{"compound": "clean Si(001)-2x1 with its in-plane lattice constant changed by −1.5%", "system": "neutral Ga atom on Si's site, periodic surface cell, 2.29 nm²", "method": "rev-vdW-DF2//r2SCAN+rVV10", "remark": "r2SCAN+rVV10 missed its lab check; includes a rearrangement of the surface; may include the trapping of the dopant's carrier", "segregation energy from the ninth to the fourth atomic layer (between the dimer rows), negative if favourable [eV]": -0.08, "ΔE(9→4) under a dimer row, negative when favorable [eV]": -0.08}